DFT results

At the DFT-r2SCAN level, lithium metaniobate in R3c (LiNbO3-type, uniaxial tension along [2-1-13], other stress components relaxed) (remark: this method missed its lab check) shows a tensile σ_ideal (first true-stress peak) of 10.1 GPa and a ratio of theoretical strength to Young's modulus (σth/E) of 0.054.
At the DFT-PBEsol level, carbon in Fd-3m (uniaxial tension along [100] superimposed on a constant hydrostatic tensile stress of 2 GPa, other stress components relaxed, stress and strain relative to the hydrostatic state) (remark: not checked against measurements) shows a tensile σ_ideal (first true-stress peak) of 210.2 GPa and a nominal tensile strain at the stress maximum of 37.5 %.
At the DFT-PBEsol level, moly disilicide in I4/mmm (C11b structure, uniaxial [100] tension superimposed on a constant hydrostatic tensile stress of 2 GPa, other stress components relaxed, stress and strain relative to the hydrostatic state) (remark: not checked against measurements; in r2SCAN an instability sets in before the peak) shows a tensile σ_ideal (first true-stress peak) of 35.7 GPa and a nominal tensile strain at the stress maximum of 15 %.
At the RPBE level, an ordered alloy with C on 1 of 8 N sites in AlN in P63mc (wurtzite structure, neutral Al8N7C cell of symmetry Cm, in tension along [0001], other stresses relaxed) (remark: not checked against measurements; the functionals may not fail in the same way; the cell distorts with no load, and only one orientation of that was followed; earlier instabilities weren't tested) shows a tensile σ_ideal (first true-stress peak) of 33.7 GPa, a nominal tensile strain at the stress maximum of 14.2 % and an ideal tensile strength change (σ_alloy − σ_host)/σ_host of -5.0 %.
According to DFT-PBEsol, WC in P-6m2 (WC-type structure, in tension along [2-1-10], other stresses relaxed) (remark: the same calculation in r2SCAN missed its lab check) has a tensile σ_ideal (first true-stress peak) of 66.3 GPa.
According to RPBE, aluminium in Fm-3m (stretched along [111] with all other stress components relaxed to a constant 8 GPa hydrostatic pressure, stress and strain in excess of their hydrostatic values) (remark: not checked against measurements; in r2SCAN an instability sets in before the peak) has a tensile σ_ideal (first true-stress peak) of 18.0 GPa and a nominal tensile strain at the stress maximum of 37.5 %.
At the HSE06 on r²SCAN geometries level, GaN in P63mc (wurtzite structure, in tension along [2-1-10], other stresses relaxed) (remark: the same calculation in r2SCAN missed its lab check) shows an ideal tensile strength estimated at the r2SCAN peak strain of 40.4 GPa.
At the RPBE level, calcium difluoride in Fm-3m (CaF2-type, under uniaxial tensile stress along [111]) (remark: the same calculation in r2SCAN missed its lab check; in r2SCAN an instability sets in before the peak) shows a tensile σ_ideal (first true-stress peak) of 3.17 GPa.
According to HSE06 on r²SCAN geometries, an ordered substitutional alloy with Ti occupying 1/16 of the Si sites in elemental silicon in Fd-3m (Si15Ti (F-43m), uncharged cell, stretched in the [111] direction with all other strains free to relax) (remark: not checked against measurements; a rough estimate, from a coarse k-mesh; earlier instabilities weren't tested) has an ideal tensile strength estimated at the r2SCAN peak strain of 19.3 GPa.
According to RPBE, Rh in Fm-3m (in tension along [110], other stresses relaxed) (remark: the same calculation in r2SCAN missed its lab check) has a tensile σ_ideal (first true-stress peak) of 17.9 GPa.
According to DFT-PBEsol, the Σ5 (310)[001] symmetric tilt grain boundary in bcc Mo (0 K tensile test along the GB normal without lateral cell relaxation, 450 eV cutoff, 52-site bicrystal with a minimum width of 5.2 Å and a boundary every 13 Å) (remark: not checked against measurements; usually a few % past an instability) has an ideal tensile strength σ_max (peak normal stress) of 31.3 GPa.
According to HSE06 on r²SCAN geometries, indium monophosphide in F-43m (stretched along [111] with all other stress components relaxed to a constant 8 GPa hydrostatic pressure, stress and strain in excess of their hydrostatic values) (remark: not checked against measurements) has an ideal tensile strength estimated at the r2SCAN peak strain of 22.9 GPa.